Relaxed structures from a DFT study of these cases:
- C on O's site with added H near the interface of amorphous HfO2 on amorphous InGa3Zn2O8
- C on O's site near the interface of amorphous HfO2 on amorphous InGa3Zn2O8

They can include metastable forms and reference structures, such as a clean host or a free molecule. Learned potentials proposed many of the starting structures, and made any amorphous part.

A periodic cell (CGa30HHf40In10O159Zn20, charge -1), relaxed in r2SCAN:
261
Lattice="11 0 0 0 11 0 0 0 25.96" pbc="T T T"
O 6.261 8.431 0.032
Ga 0.809 4.87 0.183
O 0.618 1.341 0.396
Ga 1.798 9.409 0.586
O 4.161 0.001 0.682
O 4.38 5.865 0.656
Zn 4.699 1.906 0.752
O 0.386 8.214 0.901
O 10.266 5.887 0.966
O 3.428 8.534 0.98
In 9.727 2.442 1.102
O 7.708 10.01 1.321
Zn 7.305 0.902 1.733
O 1.798 5.554 1.655
O 7.102 5.815 1.772
Zn 7.036 8.025 1.804
In 9.789 9.811 1.794
O 1.184 10.426 2.022
O 3.13 2.076 2.067
Ga 1.392 1.325 2.176
O 6.076 2.454 2.153
Ga 4.384 9.855 2.206
O 0.555 3.104 2.326
Ga 0.52 6.824 2.271
O 8.956 7.777 2.349
O 9.445 0.847 2.466
O 8.862 3.781 2.54
Zn 2.577 3.882 2.471
Ga 8.864 5.695 2.537
In 3.522 6.709 2.509
Zn 6.052 4.361 2.606
O 5.737 0.009 2.924
O 5.205 8.101 2.901
O 1.773 7.885 3.103
O 4.234 4.765 3.233
Zn 4.66 1.679 3.361
O 10.605 5.848 3.58
Ga 0.08 4.075 3.849
Ga 1.443 9.621 3.781
O 3.329 10.223 3.772
O 10.385 9.598 3.914
O 1.127 0.917 4.12
Zn 8.146 2.85 4.085
O 8.156 6.124 4.321
Ga 6.808 10.736 4.39
In 9.137 7.956 4.54
In 10.079 0.673 4.623
O 1.809 3.936 4.596
O 7.221 8.977 4.639
Ga 5.642 7.951 4.7
O 8.012 1.02 4.805
O 6.604 3.809 4.774
O 3.161 6.433 4.795
O 3.993 2.514 4.912
O 10.023 3.054 5.01
Ga 3.544 4.657 5.051
Ga 7.184 5.329 5.636
O 1.527 9.083 5.587
Ga 3.79 10.368 5.638
O 5.563 0.096 5.699
In 2.079 2.044 5.668
O 5.922 6.613 5.876
O 4.303 8.594 5.898
Ga 2.602 7.648 5.983
Zn 5.459 2.899 6.091
O 9.63 7.939 6.547
O 10.551 0.194 6.634
Ga 10.254 3.528 6.82
O 4.219 4.389 6.787
Zn 0.03 9.268 6.837
H 1.781 0.298 6.941
C 2.884 0.315 7.059
O 10.575 5.29 7.096
O 0.92 2.81 7.234
O 8.01 4.927 7.226
Ga 6.472 0.152 7.344
Zn 5.5 7.73 7.465
O 6.059 1.943 7.623
Ga 9.129 6.492 7.64
O 2.034 7.287 7.68
O 9.113 2.461 7.77
O 8.137 10.721 8.043
O 5.919 9.555 8.053
Ga 9.683 0.741 8.17
Zn 4.165 1.409 8.2
Zn 0.899 5.802 8.322
O 7.512 7.319 8.354
In 7.469 3.348 8.732
Ga 4.16 4.705 8.671
O 0.561 9.668 8.696
O 4.545 6.673 8.82
Ga 2.325 10.366 8.774
Ga 7.617 9.101 8.9
Zn 1.482 2.607 9.005
O 3.479 2.982 9.082
O 10.243 6.762 9.243
Ga 2.843 7.356 9.415
O 5.897 4.542 9.504
O 2.374 5.44 9.601
O 3.446 9.122 9.566
O 1.948 0.795 9.917
O 4.725 0.549 9.969
O 9.869 0.9 10.047
Ga 10.831 8.604 10.025
In 6.336 6.53 10.115
O 9.052 9.139 10.194
O 7.055 1.987 10.263
O 8.8 4.095 10.516
O 6.475 8.802 10.462
Ga 4.893 9.827 10.55
O 1.385 7.739 10.642
O 0.942 3.183 10.716
Ga 9.514 5.798 10.705
Ga 8.269 0.873 11.013
In 3.56 1.929 11
Zn 0.508 0.421 11.091
O 8.096 6.763 11.253
Ga 1.817 4.748 11.38
Zn 7.249 3.398 11.656
O 3.524 3.948 11.667
O 10.973 5.366 11.729
Ga 7.976 8.714 11.719
O 5.072 6.666 11.813
O 0.187 9.601 11.862
In 10.257 3.084 12.031
O 7.736 10.605 12.232
O 4.675 9.538 12.336
Ga 4.71 5.038 12.472
Ga 1.185 8.036 12.505
O 8.419 2.004 12.571
O 3.074 1.049 12.822
O 0.162 1.274 12.849
O 2.132 6.325 12.848
O 6.171 4.067 13.002
Zn 5.673 8.053 13.132
O 1.345 3.775 13.303
O 7.578 8.21 13.419
Zn 10.435 10.4 13.445
O 10.637 7.451 13.467
Zn 3.505 10.246 13.586
O 9.735 4.163 13.811
Hf 0.247 5.529 13.854
Hf 1.788 2.031 13.998
O 2.204 8.644 14.029
Hf 7.498 0.751 14.096
O 4.273 5.247 14.321
Zn 8.958 7.496 14.541
O 5.851 1.984 14.737
Hf 3.186 6.906 14.691
O 8.977 10.632 14.756
O 4.929 7.941 14.93
Hf 5.604 3.952 15.064
O 0.48 10.614 15.083
O 8.6 2.095 15.342
O 6.145 10.57 15.283
O 3.276 2.596 15.427
O 1.658 5.662 15.359
O 3.266 10.672 15.463
O 7.239 4.983 15.595
O 10.044 5.94 15.608
O 0.682 2.033 15.718
Hf 9.069 4.09 15.773
Hf 10.059 0.822 16.089
Hf 4.674 0.952 16.099
Hf 1.619 9.421 16.139
O 7.964 7.844 16.166
Hf 6.178 8.812 16.406
O 2.741 7.653 16.601
O 0.012 8.085 16.725
O 10.954 4.039 16.976
Hf 0.647 6.165 17.047
Hf 1.91 2.994 17.104
O 5.382 3.955 17.087
O 10.08 10.365 17.514
O 5.99 1.195 17.62
O 5.483 7.152 17.551
O 8.451 4.254 17.721
Hf 9.139 8.475 17.739
O 3.527 1.833 17.83
Hf 6.834 5.576 17.813
O 9.593 1.808 17.876
O 7.473 9.648 17.916
O 4.933 9.697 17.884
O 2.165 10.108 17.874
O 2.162 4.829 17.995
Hf 3.693 8.062 18.432
O 1.118 1.852 18.563
O 8.225 6.822 18.693
Hf 5.275 2.812 18.821
Hf 10.093 3.624 18.87
O 10.745 5.745 18.877
O 1.665 7.525 18.997
Hf 6.391 10.908 19.203
Hf 10.036 0.39 19.265
Hf 2.659 0.519 19.293
O 6.133 4.71 19.474
O 3.841 6.414 19.65
O 10.12 8.431 19.55
O 6.916 2.078 19.806
Hf 1.77 5.628 19.904
O 4.609 0.936 19.971
O 3.259 9.408 20.087
O 0.769 10.78 20.14
O 8.325 10.795 20.115
O 0.728 3.916 20.333
O 8.895 4.508 20.278
O 9.88 2.066 20.445
O 4.168 3.447 20.436
Hf 9.434 6.505 20.439
Hf 0.961 8.774 20.496
O 6.107 9.758 20.942
O 2.342 1.601 21.145
Hf 7.561 3.314 21.247
Hf 4.707 5.335 21.206
O 0.38 6.796 21.252
O 8.038 7.707 21.331
Hf 0.546 2.311 21.534
O 2.632 5.626 21.735
Hf 8.065 9.649 21.82
Hf 4.34 9.07 21.869
O 10.228 9.518 21.929
Hf 4.174 2.038 22.021
O 6.606 4.936 22.015
O 5.26 7.205 22.008
O 2.235 8.472 22.153
O 6.189 2.167 22.494
O 9.104 5.761 22.498
O 4.198 10.993 22.531
O 8.663 2.848 22.904
O 4.189 4.007 22.914
Hf 7.204 6.709 22.974
O 0.448 3.502 23.133
Hf 1.582 6.79 23.066
O 0.395 0.962 23.246
O 7.147 8.745 23.499
O 8.614 10.809 23.492
Hf 10.623 10.176 23.741
Hf 9.624 4.391 23.854
O 3.129 1.731 24.044
O 0.271 8.22 23.967
O 4.23 8.954 24.01
Hf 7.091 2.24 24.375
O 3.066 6.426 24.359
O 0.267 5.819 24.522
O 5.76 6.022 24.475
Hf 3.863 10.863 24.564
O 6.012 0.364 24.741
Hf 1.234 2.199 24.683
Hf 4.099 4.575 24.806
O 8.409 6.635 24.79
O 1.858 10.289 24.947
O 7.982 3.984 25.024
Hf 7.452 9.996 25.16
O 5.415 3.085 25.344
Hf 10.135 7.384 25.403
Hf 4.592 7.511 25.401
O 10.626 3.515 25.525
O 2.293 3.86 25.487
O 9.546 9.446 25.477
O 8.186 1.344 25.887
Zn 7.106 5.482 25.861

A periodic cell (CGa30HHf40In10O159Zn20, charge +4, net moment 1 μB), relaxed in r2SCAN:
261
Lattice="11 0 0 0 11 0 0 0 25.96" pbc="T T T"
Ga 0.919 4.946 0.079
O 6.276 8.602 0.054
O 8.113 1.677 0.175
O 0.826 1.424 0.359
Ga 1.83 9.527 0.5
O 4.497 0.363 0.609
Zn 4.509 2.332 0.876
O 4.474 6.042 0.926
O 10.284 6.006 0.917
O 0.368 8.471 0.925
Zn 6.623 0.621 1.007
O 3.518 8.721 1.007
In 9.803 2.502 1.105
O 7.242 5.975 1.548
O 1.811 5.735 1.554
Zn 7.056 8.139 1.759
In 9.729 9.891 1.782
Zn 5.673 4.899 1.931
O 7.622 10.217 1.964
O 1.989 10.593 2.025
Ga 3.964 10.316 2.1
Ga 1.325 1.392 2.189
O 5.999 2.981 2.197
Ga 0.526 6.937 2.205
O 10.281 0.845 2.345
O 3.125 2.342 2.267
O 9.009 7.85 2.292
O 0.586 3.24 2.358
Ga 8.866 5.818 2.413
Zn 2.412 4.156 2.558
O 9.021 3.898 2.718
In 3.577 7.056 2.724
O 5.432 0.236 3.034
O 5.485 7.937 2.99
O 1.712 7.961 3.162
Zn 7.545 2.803 3.503
O 4.159 4.912 3.498
Zn 4.66 2.887 3.587
O 10.526 6.005 3.584
Ga 10.763 4.129 3.755
O 10.556 9.638 3.845
Ga 7.099 10.592 3.804
Ga 1.53 9.718 3.932
O 3.459 9.868 3.944
O 1.256 0.816 4.167
O 8.077 1.088 4.231
O 7.917 6.228 4.251
Ga 6.468 7.573 4.449
In 9.477 7.894 4.471
In 10.097 0.73 4.569
O 1.831 4.225 4.627
O 7.637 8.979 4.592
Ga 4.466 0.169 4.675
O 6.405 3.615 4.946
O 3.242 6.918 5.037
O 10.402 2.91 5.086
O 3.954 1.876 5.19
Ga 3.375 5.152 5.25
In 1.869 2.307 5.429
O 6.004 10.734 5.522
Ga 7.116 5.157 5.582
O 5.849 6.525 5.807
O 1.523 9.334 5.801
Ga 2.58 7.974 6.314
Zn 5.168 2.996 6.371
O 9.77 7.792 6.505
O 10.236 0.089 6.6
O 3.959 4.419 6.847
H 3.432 10.744 6.822
Ga 10.428 3.392 6.883
Zn 10.929 9.302 6.903
O 4.204 8.848 6.978
Ga 6.564 0.294 7.115
O 8.029 4.982 7.158
O 10.646 5.148 7.211
O 1.05 2.545 7.266
O 6.282 2.042 7.549
Zn 5.547 7.363 7.468
C 4.043 10.077 7.462
Ga 9.186 6.428 7.597
O 9.175 2.414 7.757
O 2.015 7.318 7.916
O 5.053 10.59 8.122
O 7.909 10.589 8.122
Ga 9.544 0.659 8.184
O 7.416 7.396 8.234
Zn 0.901 5.791 8.449
In 7.65 3.463 8.68
Ga 4.105 4.577 8.826
O 0.502 9.572 8.778
O 4.537 6.549 8.907
Zn 1.731 2.452 8.982
Ga 7.73 8.998 9.041
O 3.708 2.754 9.092
Ga 2.281 10.025 9.055
Zn 5.311 1.646 9.298
O 10.166 6.711 9.261
O 5.952 4.47 9.467
Ga 2.884 7.202 9.629
O 2.398 5.281 9.668
O 1.975 0.607 9.866
O 9.765 0.771 10.018
O 3.471 8.97 9.963
O 7.089 1.943 10.106
Ga 10.821 8.483 10.128
In 6.271 6.454 10.208
O 9.062 9.059 10.306
O 6.419 8.79 10.384
O 8.795 4.043 10.477
O 1.141 2.921 10.738
O 1.334 7.55 10.715
O 4.796 0.564 10.777
Ga 9.502 5.739 10.757
Ga 4.892 9.766 10.927
Zn 0.429 0.322 11.026
Ga 8.199 0.791 11.039
O 8.054 6.721 11.222
In 3.213 1.818 11.258
Ga 1.825 4.573 11.486
Zn 7.207 3.363 11.584
O 3.566 3.847 11.675
O 10.959 5.131 11.69
Ga 7.941 8.638 11.823
O 4.994 6.589 11.858
O 0.201 9.485 11.887
In 10.216 3.013 12.053
O 7.637 10.503 12.218
O 8.275 1.956 12.517
Ga 4.662 4.955 12.563
Ga 1.142 7.887 12.585
O 4.762 9.334 12.645
O 10.938 1.153 12.728
O 2.739 0.727 12.935
O 6.249 4.124 12.95
O 2.132 6.157 12.896
O 1.284 3.559 13.278
Zn 5.718 7.795 13.302
O 10.567 7.226 13.391
Zn 10.379 10.314 13.433
O 7.612 8.047 13.503
Zn 3.442 10.063 13.716
O 9.691 4.08 13.835
Hf 0.267 5.364 13.893
Hf 7.359 0.694 14.1
Hf 1.491 1.753 14.112
O 2.103 8.494 14.117
O 4.333 5.125 14.412
Zn 8.885 7.141 14.639
O 5.669 1.948 14.693
O 8.929 10.58 14.695
Hf 3.171 6.783 14.782
Hf 5.855 3.939 15.021
O 0.581 10.828 15.031
O 4.919 7.787 15.051
O 8.368 2.025 15.346
O 6.091 10.534 15.259
O 1.684 5.487 15.415
O 2.92 2.258 15.498
O 0.193 2.286 15.641
O 7.458 4.965 15.566
O 10.121 5.809 15.642
O 3.269 10.454 15.59
Hf 9.24 3.89 15.871
Hf 9.913 0.783 16.052
Hf 4.585 0.883 16.123
Hf 1.522 9.417 16.2
O 7.896 7.631 16.286
Hf 6.183 8.802 16.42
O 2.64 7.592 16.634
O 10.961 8.023 16.68
O 5.454 4.029 16.994
Hf 1.838 2.973 17.13
Hf 0.724 6.151 17.093
O 0.015 4.073 17.151
O 10.27 10.337 17.439
O 6.011 1.284 17.535
O 5.491 7.243 17.643
Hf 6.948 5.686 17.707
Hf 9.17 8.454 17.736
O 9.549 1.83 17.823
O 8.491 4.276 17.762
O 7.569 9.727 17.762
O 4.964 9.815 17.829
O 3.543 1.878 17.878
O 2.238 4.782 18.036
O 2.19 9.977 17.952
Hf 3.696 8.114 18.425
O 1.081 1.692 18.495
Hf 5.338 2.903 18.722
O 8.312 6.837 18.737
Hf 10.077 3.642 18.942
O 10.807 5.754 18.949
O 1.681 7.509 19.021
Hf 6.469 10.984 19.073
Hf 10.205 0.432 19.157
Hf 2.772 0.471 19.291
O 6.144 4.82 19.371
O 10.163 8.467 19.541
O 3.841 6.445 19.621
O 6.963 2.144 19.777
Hf 1.833 5.615 19.924
O 4.715 0.951 19.957
O 8.437 10.835 19.965
O 3.379 9.429 20.103
O 0.859 10.817 20.192
O 0.808 3.864 20.31
O 9.932 2.052 20.434
O 4.221 3.462 20.356
O 8.954 4.531 20.385
Hf 9.532 6.512 20.458
Hf 1.026 8.801 20.494
O 6.2 9.736 20.721
Hf 4.807 5.338 21.038
O 2.463 1.56 21.104
Hf 7.641 3.254 21.276
O 0.443 6.832 21.315
O 8.091 7.685 21.284
Hf 0.654 2.244 21.47
Hf 8.146 9.644 21.564
O 2.709 5.664 21.764
Hf 4.525 9.084 21.848
Hf 4.306 2.023 21.903
O 5.306 7.164 21.926
O 10.355 9.468 21.873
O 6.682 4.933 21.962
O 2.347 8.526 22.155
O 4.457 0.009 22.526
O 6.284 2.208 22.565
O 9.139 5.825 22.607
O 4.293 4.009 22.799
O 8.761 2.774 22.945
Hf 7.185 6.722 22.851
Hf 1.692 6.872 23.041
O 0.602 3.477 23.067
O 6.841 8.862 23.114
O 0.466 0.966 23.222
O 8.668 10.671 23.312
Hf 10.649 10.215 23.639
Hf 9.819 4.34 23.728
O 3.28 1.776 23.944
O 0.407 8.358 24.082
O 4.308 8.986 24.05
Hf 7.178 2.402 24.429
O 0.282 5.907 24.484
O 5.772 6.119 24.503
O 3.114 6.473 24.468
Hf 4.045 10.944 24.514
Hf 1.399 2.199 24.627
Hf 4.167 4.622 24.593
O 8.31 7.298 24.694
O 6.316 0.344 24.81
Hf 7.485 9.683 24.763
O 8.11 4.21 24.884
O 2.084 10.454 24.937
O 5.466 3.218 25.357
O 2.409 3.91 25.415
Hf 10.174 7.501 25.39
O 10.722 3.566 25.504
Hf 4.589 7.581 25.48
O 9.468 9.598 25.527
Zn 7.338 5.753 25.646

A periodic cell (CGa30HHf40In10O159Zn20, charge +3), relaxed in r2SCAN:
261
Lattice="11 0 0 0 11 0 0 0 25.96" pbc="T T T"
Ga 0.903 4.942 0.09
O 6.28 8.59 0.056
O 8.106 1.683 0.173
O 0.84 1.426 0.351
Ga 1.829 9.523 0.515
O 4.495 0.367 0.61
Zn 4.487 2.339 0.857
O 4.467 6.041 0.93
O 10.278 6.003 0.92
O 0.358 8.474 0.921
Zn 6.611 0.662 1.04
O 3.524 8.73 1.011
In 9.787 2.514 1.122
O 1.803 5.731 1.554
O 7.23 5.965 1.565
Zn 7.049 8.147 1.776
In 9.712 9.896 1.787
Zn 5.658 4.9 1.966
O 7.603 10.229 1.959
O 1.989 10.6 2.026
Ga 3.96 10.333 2.118
Ga 1.315 1.395 2.189
O 3.112 2.345 2.245
O 5.997 2.966 2.187
Ga 0.518 6.935 2.205
O 10.289 0.849 2.332
O 9 7.851 2.29
O 0.577 3.248 2.352
Ga 8.853 5.825 2.439
Zn 2.413 4.158 2.562
O 9.02 3.908 2.727
In 3.575 7.061 2.749
O 5.484 7.931 3
O 5.404 0.246 3.059
O 1.706 7.968 3.136
Zn 7.542 2.831 3.523
O 4.158 4.894 3.494
Zn 4.653 2.834 3.567
O 10.523 6.011 3.59
Ga 10.78 4.136 3.771
O 10.545 9.645 3.829
Ga 7.087 10.619 3.813
Ga 1.52 9.709 3.936
O 3.451 9.849 3.944
O 1.254 0.82 4.165
O 8.097 1.104 4.182
O 7.914 6.245 4.269
Ga 6.459 7.593 4.474
In 9.475 7.91 4.487
In 10.1 0.733 4.578
O 1.826 4.216 4.621
O 7.634 8.995 4.576
Ga 4.445 0.123 4.744
O 6.408 3.642 4.948
O 3.225 6.908 5.019
O 10.401 2.909 5.088
O 3.956 1.877 5.169
Ga 3.374 5.147 5.253
In 1.88 2.296 5.444
O 6.04 10.782 5.516
Ga 7.099 5.182 5.609
O 5.845 6.555 5.837
O 1.494 9.289 5.773
Ga 2.646 8.01 6.321
Zn 5.177 2.979 6.362
O 9.752 7.814 6.52
O 10.245 0.084 6.598
H 3.648 10.854 6.679
O 3.961 4.405 6.839
Ga 10.434 3.396 6.888
O 4.215 8.896 6.928
Zn 10.958 9.296 6.941
Ga 6.505 0.247 7.171
O 8.031 4.982 7.169
O 10.656 5.157 7.173
O 1.059 2.554 7.272
O 6.287 2.037 7.546
Zn 5.505 7.476 7.476
C 3.916 10.156 7.518
Ga 9.188 6.428 7.595
O 9.186 2.418 7.763
O 2.029 7.314 7.899
O 7.917 10.585 8.129
Ga 9.542 0.656 8.178
O 7.397 7.402 8.238
O 5.048 10.603 8.187
Zn 0.915 5.798 8.417
In 7.634 3.446 8.672
Ga 4.111 4.582 8.826
O 0.573 9.599 8.783
O 4.536 6.558 8.906
Ga 2.413 10.097 8.901
Zn 1.748 2.415 8.988
Ga 7.747 8.996 9.046
O 3.722 2.753 9.097
O 10.171 6.698 9.24
Zn 5.294 1.579 9.286
O 5.956 4.473 9.482
Ga 2.879 7.237 9.62
O 2.403 5.286 9.656
O 2.014 0.602 9.886
O 9.779 0.766 10.015
O 3.427 8.978 10.041
O 7.091 1.925 10.096
Ga 10.87 8.511 10.106
In 6.275 6.469 10.185
O 9.094 9.041 10.298
O 6.441 8.798 10.402
O 8.801 4.036 10.472
O 1.118 2.936 10.725
Ga 9.511 5.739 10.735
O 1.307 7.502 10.719
O 4.843 0.574 10.851
Ga 4.878 9.758 10.92
Zn 0.463 0.296 10.998
Ga 8.21 0.788 11.031
O 8.061 6.712 11.216
In 3.231 1.809 11.26
Ga 1.82 4.578 11.447
Zn 7.197 3.354 11.561
O 3.554 3.846 11.678
O 10.958 5.138 11.695
Ga 7.96 8.625 11.813
O 5.019 6.585 11.863
O 0.222 9.484 11.895
In 10.22 3.008 12.024
O 7.703 10.494 12.228
O 8.273 1.956 12.513
Ga 4.666 4.95 12.547
Ga 1.149 7.887 12.577
O 10.948 1.149 12.713
O 4.819 9.357 12.662
O 6.246 4.104 12.943
O 2.142 6.161 12.904
O 2.755 0.734 12.956
O 1.29 3.559 13.276
Zn 5.734 7.792 13.297
O 10.586 7.23 13.414
Zn 10.373 10.321 13.415
O 7.629 8.044 13.5
Zn 3.464 10.062 13.699
O 9.703 4.066 13.835
Hf 0.277 5.357 13.884
Hf 7.369 0.683 14.088
Hf 1.484 1.757 14.096
O 2.119 8.495 14.117
O 4.338 5.115 14.405
Zn 8.907 7.155 14.633
O 5.675 1.94 14.689
O 8.936 10.575 14.7
Hf 3.178 6.772 14.772
Hf 5.858 3.932 15.007
O 0.58 10.819 15.037
O 4.928 7.775 15.05
O 8.375 2.018 15.343
O 6.104 10.532 15.271
O 1.689 5.479 15.415
O 2.919 2.251 15.499
O 0.201 2.277 15.649
O 7.458 4.957 15.563
O 10.125 5.805 15.642
O 3.29 10.442 15.585
Hf 9.242 3.888 15.858
Hf 9.916 0.777 16.054
Hf 4.586 0.886 16.113
Hf 1.544 9.408 16.174
O 7.899 7.63 16.281
Hf 6.183 8.793 16.416
O 2.647 7.579 16.634
O 10.968 8.027 16.681
O 5.458 4.015 16.99
Hf 1.834 2.966 17.123
O 0.013 4.069 17.15
Hf 0.723 6.149 17.085
O 10.239 10.334 17.45
O 6.003 1.272 17.54
O 5.49 7.23 17.641
Hf 6.943 5.674 17.703
Hf 9.168 8.448 17.734
O 9.546 1.828 17.828
O 8.49 4.271 17.758
O 7.56 9.71 17.777
O 4.964 9.794 17.843
O 3.539 1.875 17.879
O 2.192 9.975 17.939
O 2.234 4.776 18.038
Hf 3.695 8.107 18.422
O 1.077 1.686 18.494
Hf 5.331 2.895 18.721
O 8.306 6.83 18.736
Hf 10.071 3.639 18.936
O 10.804 5.753 18.947
O 1.678 7.508 19.023
Hf 6.458 10.97 19.076
Hf 10.192 0.428 19.161
Hf 2.762 0.465 19.285
O 6.139 4.812 19.371
O 10.158 8.46 19.544
O 3.838 6.44 19.622
O 6.955 2.139 19.777
Hf 1.827 5.612 19.921
O 4.704 0.944 19.96
O 8.425 10.832 19.973
O 3.366 9.422 20.105
O 0.852 10.809 20.186
O 0.802 3.862 20.31
O 9.924 2.051 20.437
O 4.217 3.458 20.358
O 8.947 4.527 20.379
Hf 9.523 6.509 20.455
Hf 1.021 8.795 20.495
O 6.191 9.734 20.734
Hf 4.801 5.335 21.041
O 2.452 1.558 21.103
Hf 7.633 3.253 21.273
O 0.435 6.83 21.315
O 8.086 7.684 21.288
Hf 0.644 2.244 21.471
Hf 8.139 9.643 21.574
O 2.7 5.663 21.764
Hf 4.295 2.017 21.905
O 5.301 7.163 21.93
Hf 4.511 9.08 21.853
O 10.345 9.474 21.875
O 6.675 4.932 21.963
O 2.337 8.523 22.162
O 4.441 0.005 22.53
O 6.273 2.207 22.559
O 9.132 5.819 22.6
O 4.282 4.008 22.801
O 8.75 2.775 22.945
Hf 7.182 6.72 22.86
Hf 1.68 6.868 23.046
O 0.585 3.481 23.063
O 6.848 8.857 23.129
O 0.461 0.965 23.223
O 8.661 10.678 23.318
Hf 10.641 10.214 23.645
Hf 9.805 4.342 23.733
O 3.269 1.772 23.947
O 0.386 8.35 24.074
O 4.313 8.983 24.053
Hf 7.167 2.4 24.427
O 0.272 5.903 24.487
O 5.764 6.118 24.506
O 3.108 6.481 24.467
Hf 4.031 10.938 24.522
Hf 1.39 2.208 24.626
Hf 4.159 4.63 24.593
O 8.308 7.271 24.699
O 6.305 0.353 24.805
Hf 7.471 9.7 24.777
O 8.093 4.211 24.881
O 2.077 10.43 24.936
O 5.454 3.219 25.348
O 2.398 3.918 25.407
Hf 10.164 7.498 25.397
O 10.708 3.562 25.507
Hf 4.583 7.582 25.495
O 9.454 9.597 25.527
Zn 7.323 5.748 25.665
